Computed values

Q: What does rev-vdW-DF2 give for the reaction Zr(CH3CH(CH2)CH3)Br3* → ZrBr3* + CH3CH(CH2)CH3* on Al-terminated D023-ZrAl3(110)?
A: The TS Zr···C distance (bond cleavage) is 4.06 Å, the magnitude of the imaginary frequency at the transition state in the rigid-slab approximation is 32 cm-1, the net atomic Bader charges summed over the adsorbate in the transition state is -1.40 e and the ZPE difference between transition state and initial state is -0.04 eV.